Simulation summary

With ωB97M-V/SMD//B3LYP-D4 with no outer waters, we obtain for aqueous-phase [Cu(C7H3NO4)(H2O)]− (distorted T-shaped, singlet, ligand bound by 1 carboxyl O and 1 ring N; ligand, in any protonation state: dipicolinate) a Wiberg bond order from Cu to the ligand's carboxyl O of 0.19, a Wiberg bond order from Cu to the ligand's ring N of 0.09 and a Wiberg bond order from Cu to water of 0.18.
With ωB97M-V/SMD//B3LYP-D4 with no outer waters, we obtain for aqueous [Cu(CHO2)(H2O)2] (distorted T-shaped, singlet, ligand bound by 1 carboxyl O; ligand, in any protonation state: formate) a Wiberg bond order from Cu to the ligand's carboxyl O of 0.23, a lowest Wiberg bond order from Cu to water of 0.06 and a highest Wiberg bond order from Cu to water of 0.17.
Calculations on the aqueous species Cu(C2F3O2)(H2O)5⁺ (octahedral, doublet, ligand bound by 1 carboxyl O; ligand, in any protonation state: trifluoroacetate) with ωB97M-V/SMD//B3LYP-D4 with no outer waters yield a Wiberg bond order from Cu to the ligand's carboxyl O of 0.22, a lowest Wiberg bond order from Cu to water of 0.07 and a highest Wiberg bond order from Cu to water of 0.19.
With ωB97M-V/SMD//B3LYP-D4 with no outer waters, we obtain for the [Cu(C6H5O7)(OH)(H2O)]²⁻ dianion in the aqueous phase (distorted square pyramidal, doublet, ligand bound by 1 alcohol OH and 2 carboxyl O, protonated at coordinated alcohol O; ligand, in any protonation state: citrate) a Wiberg bond order from Cu to the ligand's carboxyl O of 0.20, a Wiberg bond order from Cu to the ligand's alcohol OH of 0.06, a Wiberg bond order from Cu to hydroxide of 0.32 and a Wiberg bond order from Cu to water of 0.14.